With HSE, we obtain for triclinic Ni2CoMn3P6O24 (space group P1, no. 1) a maximum absolute local magnetic moment on Mn (atomic-sphere integration) of 3.27 Bohr magnetons, a maximum absolute local magnetic moment on Co (atomic-sphere integration) of 3.12 Bohr magnetons, a maximum absolute local magnetic moment on Ni (atomic-sphere integration) of 1.76 Bohr magnetons and a maximum absolute local magnetic moment on O (atomic-sphere integration) of 0.10 Bohr magnetons. Calculations on tetragonal LaAgIn3 intermetallic (space group I4mm, no. 107) with r²SCAN yield an electric field gradient V_zz at La of 6.06 ×10²¹ V/m², a lanthanum electric field gradient (EFG) asymmetry parameter of 0.00, a magnitude of C_Q(La) of 30.2 MHz, a highest ν_NQR(La) of 6.47 MHz, an electric field gradient V_zz at Ag of -2.51 ×10²¹ V/m² and a silver electric field gradient (EFG) asymmetry parameter of 0.00. Calculations on orthorhombic InBa4SbO8 (space group Cmmm, no. 65) with r²SCAN shifted to the HSE06 gap yield a direct absorption onset at α = 1 μm⁻¹ of 4.60 eV, a computed absorption threshold measured from the band-gap energy of 0.39 eV, a direct absorption onset at α = 10 μm⁻¹ of 5.21 eV, an α at 589 nm (direct transitions only) of 0.00 per μm and a photovoltaic efficiency limit of a 0.5 μm film from direct optical transitions of 0.0 %. Calculations on orthorhombic Ca2In5Bi intermetallic (space group Pbam, no. 55) with r²SCAN yield a real part of the dielectric function at 633 nm of -22 and an ε_2 at 633 nm of 16. With r²SCAN+rVV10, we obtain for Ba4Bi2S (space group I4/mmm) a magnitude of C_Q(S) of 8.36 MHz and a highest ν_NQR(S) of 4.18 MHz. Calculations on monoclinic barium copper mercury fluoride BaCuHgF6 (space group C2, no. 5) with r²SCAN yield a m_e* (DOS) of 14 m_e, a conduction band effective density of states N_c at 300 K of 1.3e+21 cm^-3, an energy distance to the next-lowest conduction band with the same spin orientation of 0.37 eV, an energy offset to the CBM of the other spin channel of 0.37 eV, a valence-band density-of-states effective mass of 24 m_e and a hole effective density of states (Nv) at 300 K of 2.9e+21 cm^-3. Calculations on TiCuGe (space group Pnma) with r²SCAN yield a shear modulus of 64.6 GPa, an E-modulus of 169 GPa, a Poisson's ratio σ of 0.31, a density ρ of 7.09 g/cm^3, a K of 148 GPa and an A_U of 0.64. With r²SCAN+rVV10, we obtain for monoclinic thallium bismuth plutonium telluride Tl3BiPu2Te6 (space group C2/m, no. 12) an E above hull of 6 meV atom⁻¹, a crystal binding energy relative to isolated atoms of 3.47 eV/atom, a density ρ of 8.12 g/cm^3 and a formation energy with SOC of -0.735 eV/atom. With r²SCAN, we obtain for orthorhombic NiCu3Ga intermetallic (space group Cmcm, no. 63) a real part of the dielectric function at 633 nm of -9.3 and an ε_2 at 633 nm of 18. Calculations on HfTi3Pd12 (space group P4/mmm) with r²SCAN yield a nearest-neighbour bond length d(Ti–Pd) of 2.74 Å, a smallest palladium–palladium separation d_min of 2.75 Å and a nearest-neighbour bond length d(Hf–Pd) of 2.77 Å. With r²SCAN+rVV10 shifted to the HSE06 gap, we obtain for tetragonal PN4H8I (space group P4/nbm, no. 125) a refractive index perpendicular to the c axis at 589 nm of 1.73 and an index of refraction for c-polarized light (589 nm) of 1.66. Calculations on monoclinic Ti4Ni2In5 intermetallic (space group P2/m, no. 10) with r²SCAN yield a bulk modulus B of 103 GPa.